Calculated properties

Task: estimate the DFT (PBE) result for the (11-20) surface of PtCuAl3 in P3m1 (6.4 Å film).
Answer: mean nearest-neighbour distance 2.503 Å, geometric slab thickness excluding atomic radii 4.423 Å and min. internuclear distance 2.465 Å